Computed values

| formula | symmetry | functional | total energy with respect to the P63/mmc structure [meV per atom] |
|---|---|---|---|
| BN | Fmm2 | DFT (PBEsol) | 0.00 |